First-principles data

Calculations on a defect pair of a H interstitial defect and an O interstitial in monoclinic indium gallium zinc oxide (P2/m) (cation-ordered structure, total magnetic moment 1 μB for q = +2 and 0 μB for q = +1, metastable configuration at q = +1) with HISS (remark: the pair isn't bound at some charges; such values missed their lab check) yield a lattice relaxation energy in charge state +2, starting from the relaxed structure of charge state +1 of 1.54 eV and a lattice relaxation energy in charge state +1, starting from the relaxed structure of charge state +2 of 1.72 eV.
With r2SCAN+rVV10, we obtain for the reaction N-H* + SiCl4 → N-SiCl3* + HCl on amorphous Si₃N₄ with 4.3×10¹⁴ cm⁻² NH₂ and 4.3×10¹⁴ cm⁻² NH (surface cell area 1.16 nm²) (remark: this method missed its lab check on barriers; includes a surface proton's move; its edge-sharing tetrahedra may be unusually reactive; one patch of a glass that a learned potential made; the slab has a lower form) a transition-state energy relative to the adsorbed state of 0.69 eV.
Calculations on a single gas-phase pair of neutral C and Mn atoms (most stable electronic state found, plus sign indicates excess positive charge on the Mn side) with scalar-relativistic r2SCAN yield a net electric dipole at a pair distance of 0.1 Å of -1.01 D, a net electric dipole at a pair distance of 0.125 Å of -1.29 D, a net electric dipole at a pair distance of 0.15 Å of -1.41 D, a net electric dipole at a pair distance of 0.2 Å of -1.47 D, a net electric dipole at a pair distance of 0.25 Å of -1.57 D and a net electric dipole at a pair distance of 0.3 Å of -1.86 D.
With detailed balance with unit sticking on rev-vdW-DF2, we obtain for cyclo[C(CH2CH3)(SiI3)CHCHCHCH] adsorbed on Ni/Si-terminated NiSi(111) (remark: this method missed its lab check on binding energies) a log₁₀ of the desorption rate coefficient in s⁻¹ at 200 °C of 1.4, a log₁₀ of the desorption rate coefficient in s⁻¹ at 300 °C of 4.8 and a log₁₀ of the desorption rate coefficient in s⁻¹ at 400 °C of 7.2.
With rev-vdW-DF2//r2SCAN+rVV10, we obtain for the reaction O-H* + TiCl4 → O-TiCl3* + HCl (first ligand exchange) on amorphous Ta2O5 with 4.7 OH per nm² (1.27 nm² cell) (remark: r2SCAN+rVV10 missed its lab check on barriers; a lower path may exist; one patch of a glass that a learned potential made) a forward reaction barrier from the adsorbed state of 0.55 eV, an E_TS relative to separated reactants of -0.45 eV, a reverse barrier from the adsorbed products of 0.55 eV and an overall activation energy, largest rise from any state to a later one, with desorption included of 0.55 eV.
With ωB97X-D3(BJ), we obtain for gaseous Fe(CO)4(PH3)⁺ (doublet, cation of: tetracarbonyl(phosphine)iron) a ZPE of 1.691 eV.
With transition-state theory on ωB97M-V//r2SCAN+rVV10, we obtain for AsH3 adsorbed on Si0.5Ge0.5(100)-(2×1), with one Cl on each dimer atom (1.22 nm² cell, gas at 10 Pa) (remark: not checked against measurements; one random arrangement of the alloy) a log10(equilibrium coverage) of the molecularly adsorbed species at 250 °C, as a fraction of sites and with reactions neglected of -8.8.
With scalar-relativistic PBE0, we obtain for an isolated pair of neutral Cu atoms (lowest electronic state found, relative to the separate atoms) (remark: not checked against measurements) an interatomic potential at 2 Å of -1.587 eV.
Calculations on the asymmetric 40.5° grain boundary (5 -14 3)/(-5 -13 6) (Σ23) in bcc Ta with PBEsol + Landauer transport (remark: the same calculation in r2SCAN missed its lab check) yield a resistance–area product (RA) of 0.809 fΩ m², a ⟨R⟩ for electrons impinging from the (5 1̄4 3) grain of 59.3 %, a ⟨R⟩ for electrons impinging from the (5̄ 1̄3 6) grain of 58.9 % and a Landauer conductance per unit area of 0.7304 ×10¹⁵ S/m².
Calculations on the reaction O-H* + Ru(dmbd)(CO)3 → O-Ru(CO)3(dmbd·H)* (Ru(dmbd)(CO)3 = tricarbonyl(2,3-dimethylbutadiene)ruthenium) at a full inhibitor layer of (dimethylamino)trimethylsilane (bound by SiMe3(NMe2) + H* → SiC3H9* + C2H7N; 2.8 per nm²) on amorphous SiO2 with 4.1 OH per nm² (1.45 nm² cell, gas at 10 Pa) with transition-state theory on optB88-vdW//r2SCAN+rVV10 (remark: not checked against measurements; a higher saddle may lie on the way; one patch of a glass that a learned potential made; the slab has a lower form; with estimated vibrations) yield a log10(r_net / s⁻¹) per site at 150 °C, competing reactions neglected of -38.2, a log10(r_net / s⁻¹) per site at 250 °C, competing reactions neglected of -31.6 and a log10(r_net / s⁻¹) per site at 350 °C, competing reactions neglected of -27.1.
Calculations on an N dangling bond (backed by two Si) with added H near the interface of Si3N4 on Si(001) (4.1 Å into the amorphous Si3N4 from interface 2) with DFT-HSE06 (remark: one site in one model; a lower structure may be missing; not checked against measurements) yield a binding energy with respect to atomic H (positive = exothermic binding), q = 0 → 0 of 4.60 eV, a binding energy referenced to a single H atom in vacuum (p-type limit with E_F at the Si VBM, positive for exothermic binding) of 4.32 eV, an energy required to remove H as a free atom with E_F at the center of the Si bandgap of 3.75 eV and an E_bind (isolated H atom reference, E_F = E_CBM(Si), > 0 if bound) of 3.19 eV.
With optB88-vdW//PBE0-D3(BJ), we obtain for the gas-phase reaction CH2CCHC(CH2)OH → CH2CCCCH2 + H2O (remark: the same calculation in ωB97M-V missed its lab check on main-group barriers) an activation enthalpy at 298 K (one step) of 294.3 kJ/mol.
With scalar-relativistic MP2, we obtain for a single gas-phase pair of neutral Ne and Te atoms (lowest-energy state found, with respect to the isolated atoms) (remark: not checked against measurements) an interatomic potential at 1.8 Å of 3.622 eV, an interatomic potential at 2 Å of 2.281 eV, an interatomic potential at 2.2 Å of 1.288 eV, an interatomic potential at 2.4 Å of 0.669 eV, an interatomic potential at 2.6 Å of 0.339 eV and an interatomic potential at 2.8 Å of 0.165 eV.
With DFT-HSE06, we obtain for Fe substituting for Al in corundum (aluminum(III) oxide) a distance between Fe and its nearest neighbor O in the +2 charge state of 1.80 Å, a distance of the Fe atom from the lattice site, charge +2 of 0.08 Å, a distance between Fe and its nearest neighbor O in the +1 charge state of 1.84 Å, a distance of the Fe atom from the lattice site, charge +1 of 0.07 Å, a distance between Fe and its nearest neighbor O in the 0 charge state of 1.91 Å and a distance of the Fe atom from the lattice site, charge 0 of 0.08 Å.
With r2SCAN on r2SCAN+rVV10 geometries, we obtain for a Si atom (bonded to 4 Si) of gaseous neopentasilane (Si5H12) (isolated, in vacuum) a Bader charge on Si in the ground state of 0.09 e and a Q_Bader of Si (final state, incl. core-hole charge) of -1.70 e.
With DD-PBE0, we obtain for interstitial H in amorphous Ga2O3 (180-atom sample no. 4) (remark: a learned potential made the glass; not checked against measurements) a conduction band minimum minus the (+1/-1) transition level from the lowest formation energy over sites in each charge state (only the hydride included for -1) of 0.56 eV and a defect level +1/-1 below E_C (positive = below the CBM), with each charge state at its minimum-energy site of 0.56 eV.
With r2SCAN+rVV10, we obtain for cluster of 6 Ag atoms on freestanding single-layer MoS₂ with one S vacancy per 16 top-layer S sites (most stable 3D or vertical isomer) a r_min(Ag-Ag) within the cluster of 2.67 Å, a minimum distance to surface S atoms of 2.51 Å, a total Bader charge of the cluster of 0.78 e, a Hirshfeld-partitioned net spin moment on the supported cluster of 0.1 Bohr magnetons and a cluster–support adhesion energy, E_adh (gas-phase cluster fixed in the adsorbed geometry as reference, positive for binding) of 4.38 eV.
Calculations on the reaction Si-O + HF → Si-F + H-O of one molecule with one Si-O bond in OSG network (SiCOH) of composition Si₂₇C₁₈O₄₅H₅₄ with 1.5 silicon atoms per CH3 group (on average for 3 bonds taken as representative) with rev-vdW-DF2 on r2SCAN+rVV10 geometries (remark: the same calculation in r2SCAN+rVV10 missed its lab check on reaction energies; the glass is a bond-switching model) yield a ΔE_r with respect to the isolated gas molecule and the empty glass host (exothermic if < 0) of -0.27 eV.
With ωB97M-V/C-PCM//B3LYP-D4, we obtain for Si–O bond cleavage in Si(OH)F₂-OSi(OH)₃ (SiO₂ cluster model) by HF₂⁻ and NH₄⁺ in aqueous solution (1 M pre-complexed etchant, +3 explicit H2O, associative route) (remark: this method missed its lab check; in ωB97M-V/SMD it lies below a neighboring minimum, so is no barrier from that side) a free energy of the third activated complex (H transfer) relative to the sum of the individual reactant free energies at 25 °C of -1.3 kJ/mol.
Calculations on gaseous SiMe3(SH)⁺ (doublet, cation of: trimethyl(sulfanyl)silane) with ωB97X-D3(BJ) yield a max. Hirshfeld spin population per Me ligand of 0.03 and a Hirshfeld spin population on the sulfanyl ligand of 0.91.
Calculations on an O vacancy holding one H (charge 0; as H on metal; the missing O was bonded to 1 Ga and 3 Zn; nearest metals Ga at 2.0 Å, Zn at 2.0 Å, Zn at 2.3 Å, Zn at 2.6 Å and Ga at 3.5 Å) in Ga-Zn-O in the amorphous phase (Ga:Zn at. ratio 1:2) with LAK on r2SCAN geometries (remark: not checked against measurements; a learned potential made the glass; this form is never the stable one in HSE06) yield an RMS field spread σ_B of the whole In, Ga and H EPR hyperfine pattern about its center of gravity of 131.1 mT, a second-moment width √M_2 of the full In, Ga and H ESR hyperfine envelope omitting the nucleus with the largest share of M_2 of 2.0 mT and a normalized participation ratio of the spin density (~160-atom cell) of 0.027.
With DFT-HSE06, we obtain for missing O atom with 2 H atoms added, near the boundary of amorphous Al₂O₃ on amorphous InGa₃Zn₂O₈ (2.6 Å from interface 1 on the amorphous InGa₃Zn₂O₈ side) (remark: one site in one model; a metastable level; the passivant doesn't stay bonded at the defect; includes a wider rearrangement of the stack; an unsure charge correction; its depth differs with its charge; this method missed its lab check) a defect level (+3/+2) above E_V of a-InGa₃Zn₂O₈ of 1.73 eV.
With r2SCAN with HSE06 band edges + a polaron self-interaction correction, we obtain for La on Al's site in YAG (Y3Al5O12) (Ia-3d) (on the 16a site with 6 O neighbours at a mean 1.92 Å) (remark: less sure for a partly filled d or f shell; the host's gap may be too narrow) a (1+/0) CTL above the VBM of 0.96 eV and a (1+/0) CTL below the CBM of 5.30 eV.
With PBEsol on rescaled r2SCAN geometries (VASP), we obtain for Te substituting for As at the (110) antiphase boundary in cubic gallium monoarsenide (F4̄3m) (with an in-plane translation away from the ideal structure, q = +1) (remark: not checked against measurements) a segregation energy at the site closest to the fault plane (negative = bound) of 0.171 eV and a ΔE_seg (most favorable site near the fault, negative = segregation favored) of 0.002 eV.